Simulation summary

Formula & Space group & Case & Method & Calculated energy band gap [eV] \\
\hline
HfZr$_3$C$_4$ & P4/mmm & - & DFT (PBE) & 0.00 \\
WS$_2$ & - & freestanding sheet & DFT (PBE) & 1.81 \\